Simulation summary

a-SiO2 (4.1 OH/nm²), C atom (in C4H12N, which has no bond to the surface; bonded to 3 H and C; one of 3 alike) of reacted tBuNH2 (turned into C4H12N (with H from the slab, with no bond to the surface)), surface coverage 0.69 nm⁻² by HSE06 ΔSCF on r2SCAN+rVV10 geometries (remark: not checked against measurements; one small patch, and a learned potential made the glass; the surface is metastable, as it has a lower form; other products may be lower) → core-level C 1s binding-energy shift (relative to C bonded to 3 H and C in gaseous tBuNH2) 0.44 eV
low-density non-crystalline InGaZnO4 (mass density 5.24 g/cm³), O atom (bonded to 2 Ga and 1 Zn at 1.81 to 2.25 Å), undefected host, quenched structure no. 2 by r2SCAN with semicore states (remark: such values missed their lab check; a learned potential made the glass) → NQCC C_Q for ¹⁷O 5.57 MHz